1. Mg2ScZn intermetallic (P4mm), (110) surface, 17.8 Å film: DFT-PBEsol work function 3.6 eV
2. VSe2H, neutral vanadium monovacancy (v_V) in a sheet, 48-atom cell: DFT (r2SCAN) work function 5.7 eV
3. IrCoGe4 (P4/mmm), (101) surface, 13.3 Å film: DFT-PBEsol work function 4.7 eV
4. NbNi2Al5 (I4/mmm), (100) surface, 9.8 Å film: hybrid DFT (HSE06) work function 4.5 eV
5. SrRh2Zn intermetallic, slab cut parallel to the (11-20) plane, about 11 Å thick (on the ordered crystal's own axes), with Co for the outermost Rh: DFT (r2SCAN) work function 3.6 eV
6. (100)-oriented iridium oxide surface (P42/mnm), 9.0 Å film: DFT-PBEsol (remark: doubtful: the cells may differ in a second way, such as a distortion that only some of them made, so their differences needn't come from the stated change) work function 6.3 eV
7. Ti2TaNbO8 (Immm), (001) surface, 10.1 Å film: DFT (r2SCAN) work function 4.2 eV
8. SrCuGa2Al (I-4m2), (100) surface, 8.4 Å film: DFT (r2SCAN) work function 3.8 eV
9. NiAgCu2 intermetallic (I4/mmm), (100) surface, 3.7 Å film: TM (remark: doubtful) work function 4.5 eV
10. Fe2Pd8Ag (C2/m), (100) surface, 19.8 Å film: DFT (r2SCAN) work function 4.4 eV
11. Hf2ZrS4Se2, neutral Se vacancy (next to 1 Hf and 2 Zr) in a sheet, 27-atom cell: DFT-PBEsol work function 5.1 eV
12. Zr3C2N, slab cut parallel to the (10-10) plane, about 8 Å thick ({211} on the underlying cubic axes): WC work function 4.0 eV
13. (001)-oriented Au2GeBi2 surface (P-1), 9.0 Å film: DFT (LDA) (remark: doubtful) work function 4.1 eV
14. NbCo intermetallic (Pnma), (001) surface, 5.0 Å film: GAM work function 3.9 eV
15. Ta2Co intermetallic (I4/mcm), (100) surface, 6.1 Å film: DFT (r2SCAN) work function 3.5 eV
16. (11-20)-oriented MAX-phase Ti2GaC surface, 7.6 Å film: AM05 work function 2.7 eV
17. Nb2MnSi2 (niobium manganese silicide) (P4/mbm), (100) surface, 6.3 Å film: hybrid DFT (HSE06) (remark: not the ground state; doubtful) work function 3.8 eV
18. RbWCl6 (rubidium tungsten chloride) (R-3m), (11-20) surface, 14.2 Å film: DFT (r2SCAN) work function 5.3 eV
19. Mn2ZnC (manganese zinc carbide) (P63/mmc), (10-10) surface, 4.9 Å film: hybrid DFT (HSE06) work function 3.8 eV
20. Ag3Te2 (silver telluride) (P-421m), (001) surface, 10.2 Å film: HSE03 work function 5.3 eV
21. (101)-oriented NbSiSb surface (P4/nmm), 6.6 Å film: DFT (r2SCAN) work function 4.8 eV
22. YbZnSn intermetallic, slab cut parallel to the (11-20) plane, about 9 Å thick, with Pb for the outermost Sn: BEEF-vdW work function 3.9 eV
23. FeCr2Se4 (iron chromium selenide) (C2/m), (010) surface, 9.0 Å film: DFT-PBEsol work function 4.9 eV
24. LaNi2SnP (lanthanum nickel tin phosphide) (P4/nmm), (100) surface, 10.6 Å film: HSEsol work function 3.8 eV
25. SrCaSn6 (R-3m), (0001) surface, 10.9 Å film: N12 work function 2.9 eV
26. Mo2Zn intermetallic, slab cut parallel to the (10-10) plane, about 12 Å thick ({211} on the underlying cubic axes), with W for the outermost Mo: MGGAC work function 4.2 eV
27. La3Ga2Ge4 (lanthanum gallium germanide), slab cut parallel to the (001) plane, about 8 Å thick (on the ordered crystal's own axes): HISS+SOC work function 4.1 eV
28. Y3N2 (yttrium nitride) (R-3m), (11-20) surface, 3.5 Å film: hybrid DFT (HSE06) work function 2.9 eV
29. PdNi2Sn4 intermetallic (C2/m), (001) surface, 15.2 Å film: DFT-PBEsol work function 4.4 eV
30. ZrNbMn2 (P4/mmm), (110) surface, 4.3 Å film: DFT (r2SCAN) (remark: doubtful) work function 4.1 eV
31. vanadium, slab cut parallel to the (111) plane, about 8 Å thick, with Ti for the outermost V: DFT (LDA) (remark: doubtful) work function 3.3 eV
32. (100)-oriented Sc5CO5 surface (C2/m), 4.7 Å film: HSEsol work function 2.2 eV